We ran DFT-r2SCAN on CuLaO3 (Ama2) and found that its largest ωLO among the polar modes is 678 cm^-1.